Computed values

At the PET-OMAD-S (machine-learned potential) level, AuSrBaSb in F-43m, cubic shows a compression modulus of 38 GPa.